Simulation summary

| crystal | symmetry | system | theory | result | lab value |
|---|---|---|---|---|---|
| BaSr3Mn4O12 | P-3m1 | - | r2SCAN+U | ρ 5.64 g/cm^3; decomposition energy (negative if stable) 4 meV/atom | - |
| monoclinic InSb2Se4Te2Tl3 | No. 12 | - | r2SCAN meta-GGA | ρ 7.08 g/cm^3; decomposition energy (negative if stable) 21 meV/atom; cohesion energy 2.79 eV/atom | - |
| AgZnGaS3 | Cm | - | r2SCAN meta-GGA | ρ 4.49 g/cm^3; decomposition energy (negative if stable) 22 meV/atom; cohesion energy 3.39 eV/atom | - |
| hexagonal Ir3Ti2Zr3 | No. 193 | - | DFT (PBEsol) | ρ 11.29 g/cm^3; density of states at the Fermi energy 0.85 per eV per atom | - |
| trigonal AcBi2Mg2 | No. 164 | - | r2SCAN+rVV10 | ρ 7.19 g/cm^3; decomposition energy (negative if stable) 45 meV/atom; cohesion energy 3.15 eV/atom; density of states at the Fermi energy 0.43 per eV per atom | - |
| Ti5VBe2B10 | Amm2 | - | r2SCAN meta-GGA | ρ 4.41 g/cm^3; decomposition energy (negative if stable) 48 meV/atom; cohesion energy 6.33 eV/atom; density of states at the Fermi energy 0.17 per eV per atom | - |
| orthorhombic Mg2SnO4 (magnesium orthostannate) | No. 65 | - | r2SCAN meta-GGA | ρ 4.73 g/cm^3; decomposition energy (negative if stable) 124 meV/atom; cohesion energy 4.97 eV/atom | Mg2SnO4 (Fd-3m): density 4.74 g/cm³ |
| hexagonal AgCuSi | No. 194 | - | r2SCAN meta-GGA | ρ 7.51 g/cm^3; cohesion energy 3.55 eV/atom; density of states at the Fermi energy 0.301 per eV per atom | - |
| monoclinic BiTl | No. 11 | - | r2SCAN meta-GGA | ρ 10.53 g/cm^3; decomposition energy (negative if stable) 33 meV/atom; cohesion energy 2.17 eV/atom; density of states at the Fermi energy 0.42 per eV per atom | - |
| monoclinic Na2O4SnZn | No. 7 | - | r2SCAN+rVV10 | ρ 4.27 g/cm^3; cohesion energy 4.11 eV/atom | - |
| triclinic Cl4Cs6F30OReTa5 | No. 1 | - | r2SCAN+rVV10 | ρ 4.84 g/cm^3; decomposition energy (negative if stable) 26 meV/atom; cohesion energy 5.14 eV/atom | - |
| Mg2TaN3 | Cmc21 | - | r2SCAN meta-GGA | ρ 5.72 g/cm^3; decomposition energy (negative if stable) 58 meV/atom; cohesion energy 5.55 eV/atom | - |
| monoclinic GaInSe2Te3 | No. 8 | - | r2SCAN meta-GGA | ρ 5.11 g/cm^3; decomposition energy (negative if stable) 36 meV/atom; cohesion energy 2.85 eV/atom | - |
| rhombohedral As2GaGeNaSi2 | No. 160 | - | r2SCAN+rVV10 | ρ 3.82 g/cm^3; cohesion energy 3.66 eV/atom | - |
| monoclinic Cu2HfSe3 | No. 12 | - | r2SCAN+rVV10 | ρ 7.35 g/cm^3; decomposition energy (negative if stable) -1 meV/atom; cohesion energy 4.69 eV/atom | - |
| cubic ordered CoGa0.25Al0.75 | No. 229 | - | r2SCAN meta-GGA | ρ 7.00 g/cm^3; decomposition energy (negative if stable) 2 meV/atom; cohesion energy 4.51 eV/atom; density of states at the Fermi energy 0.20 per eV per atom | - |
| hexagonal Co4FeNi | No. 174 | - | r2SCAN meta-GGA | ρ 8.98 g/cm^3; decomposition energy (negative if stable) 119 meV/atom; cohesion energy 4.65 eV/atom; density of states at the Fermi energy 0.99 per eV per atom | - |
| cubic ordered Nb3Ga0.5Al0.5 | No. 200 | - | r2SCAN meta-GGA | ρ 7.86 g/cm^3; decomposition energy (negative if stable) 37 meV/atom; cohesion energy 5.84 eV/atom; density of states at the Fermi energy 1.43 per eV per atom | - |
| orthorhombic CoNi2 | No. 71 | - | OFR2 | ρ 9.38 g/cm^3; density of states at the Fermi energy 0.82 per eV per atom | - |
| orthorhombic AlGaRu | No. 43 | - | r2SCAN meta-GGA | ρ 7.94 g/cm^3; decomposition energy (negative if stable) -15 meV/atom; cohesion energy 4.86 eV/atom | - |
| monoclinic C2NO2Sc6 | No. 12 | - | r2SCAN meta-GGA | ρ 3.95 g/cm^3; decomposition energy (negative if stable) 1 meV/atom; cohesion energy 6.50 eV/atom; density of states at the Fermi energy 0.22 per eV per atom | - |
| rhombohedral CuO3V | No. 161 | - | r2SCAN+U | ρ 5.37 g/cm^3 | - |
| β-indium(III) iodide | - | - | r2SCAN meta-GGA | ρ 4.34 g/cm^3; decomposition energy (negative if stable) 12 meV/atom; cohesion energy 2.16 eV/atom | density 4.69 g/cm³ (monoclinic, 298 K), cohesive energy 2.06 eV per atom (heats of formation) |
| monoclinic SrCr2O7 (strontium dichromate) | No. 14 | without spin polarization | r2SCAN meta-GGA | ρ 2.59 g/cm^3; cohesion energy 5.04 eV/atom | - |
| orthorhombic Cu3Mg2MnSb3 | No. 44 | - | r2SCAN meta-GGA | ρ 6.27 g/cm^3; decomposition energy (negative if stable) 12 meV/atom; cohesion energy 3.15 eV/atom; density of states at the Fermi energy 0.10 per eV per atom | - |
| ZnTiN2 | P3m1 | - | DFT (PBEsol) | ρ 5.63 g/cm^3; decomposition energy (negative if stable) 46 meV/atom | - |
| trigonal ordered Zr0.8Ti0.2O | No. 157 | - | r2SCAN+U | ρ 6.58 g/cm^3; decomposition energy (negative if stable) 48 meV/atom | - |
| Tl4CaO3 | Cc | - | r2SCAN meta-GGA | ρ 7.37 g/cm^3; decomposition energy (negative if stable) 178 meV/atom; cohesion energy 3.50 eV/atom | - |
| MgPtO3 | R-3 | - | r2SCAN meta-GGA | ρ 8.25 g/cm^3; decomposition energy (negative if stable) 18 meV/atom; cohesion energy 4.76 eV/atom | - |
| tetragonal ordered MgSe0.5S0.5 | No. 115 | - | r2SCAN+rVV10 | ρ 2.74 g/cm^3; decomposition energy (negative if stable) 48 meV/atom; cohesion energy 3.89 eV/atom | - |
| rhombohedral Lu4O9Sr3 | No. 155 | - | r2SCAN meta-GGA | ρ 7.50 g/cm^3; decomposition energy (negative if stable) 68 meV/atom; cohesion energy 6.50 eV/atom | - |
| cubic CGa2Nb4 | No. 227 | - | r2SCAN meta-GGA | ρ 8.18 g/cm^3; decomposition energy (negative if stable) 54 meV/atom; cohesion energy 6.06 eV/atom; density of states at the Fermi energy 0.32 per eV per atom | - |